First-principles data

crystal & space group & case & functional & remark & result & lab value \\
\hline
fluorite iridium oxide & Fm-3m, #225 & - & PBE & - & density of states within about 0.2 eV of the Fermi level 0.464 states/eV per atom; mean Fermi velocity 4.585 10⁵ m/s & - \\
AlMoNbTi & F-43m, #216 & - & PBEsol & doubtful & density of states within about 0.2 eV of the Fermi level 0.369 states/eV per atom; mean Fermi velocity 2.121 10⁵ m/s & - \\
isoferroplatinum (FePt$_{3}$) & - & - & r2SCAN & not the ground state & density of states within about 0.2 eV of the Fermi level 0.764 states/eV per atom; mean Fermi velocity 4.085 10⁵ m/s; spin polarisation near the Fermi level -22.13 %; largest spin moment on one atom 3.523 μB & ordered moment 3.3 μB (Cu3Au type, for Fe, 0 K, saturation moment) \\
V$_{2}$SiC & P4/mmm, #123 & - & PBE & - & density of states within about 0.2 eV of the Fermi level 0.760 states/eV per atom; mean Fermi velocity 3.567 10⁵ m/s; shear modulus (Hill average) 88.96 GPa; Young's modulus (Hill average) 230.5 GPa; elastic constant C11 319.7 GPa; elastic constant C12 172.8 GPa & - \\
Ni3GeO4 & Cm & +1% uniaxial strain along [001] & rev-vdW-DF2 & - & density of states within about 0.2 eV of the Fermi level 0.455 states/eV per atom; spin polarisation near the Fermi level -23.37 %; largest spin moment on one atom 1.434 μB; energy relative to the unstrained cell 0.309 meV/atom; uniaxial stress, positive in tension 1.215 GPa & - \\
CuNi$_{2}$Co & C2/m, #12 & +2% biaxial strain in the (001) plane & r2SCAN & - & density of states within about 0.2 eV of the Fermi level 0.874 states/eV per atom; mean Fermi velocity 3.206 10⁵ m/s; spin polarisation near the Fermi level -65.66 %; largest spin moment on one atom 1.889 μB & - \\
ZrHf$_{3}$N$_{4}$ & C2/m, #12 & +2% uniaxial strain along [001], other dimensions held & rev-vdW-DF2 & - & density of states within about 0.2 eV of the Fermi level 0.304 states/eV per atom & - \\
HfCo3C2 & P6/mmm & on the lattice of HfCo3B2 & PBE & - & density of states within about 0.2 eV of the Fermi level 0.677 states/eV per atom; largest spin moment on one atom 0.000 μB & - \\
Ni$_{4}$PtFe$_{3}$ & P4/mmm, #123 & +0.5% uniaxial strain along [001] & PBEsol & - & density of states within about 0.2 eV of the Fermi level 0.758 states/eV per atom; spin polarisation near the Fermi level -54.55 %; largest spin moment on one atom 2.792 μB; energy relative to the unstrained cell 0.170 meV/atom; uniaxial stress, positive in tension 0.772 GPa & - \\
ZrHfSe$_{4}$ & Cmmm, #65 & at 4 GPa & SCAN & - & density of states within about 0.2 eV of the Fermi level 0.046 states/eV per atom & - \\
Ta$_{2}$TiSi$_{6}$ & C222, #21 & -3% uniaxial strain along [010], other dimensions held & r2SCAN & - & density of states within about 0.2 eV of the Fermi level 0.213 states/eV per atom; energy relative to the unstrained cell 16.77 meV/atom; uniaxial stress, positive in tension -13.04 GPa & - \\
Mo3SnTe8 & - & sheet & r2SCAN+rVV10 & - & density of states within about 0.2 eV of the Fermi level 0.385 states/eV per atom & - \\